{"compound": "Li2BeTeBr2", "space_group": "P3m1", "method": "HSE06 hybrid DFT", "computed bandgap [eV]": 3.1}
{"compound": "BaSO4", "space_group": "F-43m", "method": "DD-r²SCANH with spin-orbit coupling", "minimum direct energy gap less the fundamental gap with the dielectric-dependent hybrid DD-r²SCANH [eV]": 0.00}
{"compound": "trigonal MgTi₂H₆", "space_group": "P-3m1", "method": "DFT (PBE)", "bulk elastic modulus [GPa]": 109}
{"compound": "orthorhombic YAsTe", "space_group": "Pnma", "method": "r²SCAN+rVV10", "mass density [g/cm3]": 6.42, "formation energy with respect to competing phases [meV/atom]": -47, "atomisation energy per atom [eV/atom]": 4.69}
{"compound": "orthorhombic Ca₂CeYO₅", "space_group": "Cmcm", "method": "r²SCAN+U", "mass density [g/cm3]": 4.93, "formation energy with respect to competing phases [meV/atom]": 35}
{"compound": "tetragonal AgMn₂InTe₄", "space_group": "I-42m", "method": "r²SCAN+rVV10", "site magnetic moment (max.) [Bohr magnetons]": 4.32, "saturation magnetic polarisation Js [T]": 0.00, "min(E_non-FM) − EFM [meV per magnetic atom]": -67}
{"compound": "orthorhombic BaPd", "space_group": "Cmcm", "method": "r²SCAN+rVV10", "atomic volume [Å^3/atom]": 30}
{"compound": "AgCu3S5", "space_group": "R3m", "method": "r2SCAN meta-GGA", "atomic volume [Å^3/atom]": 18}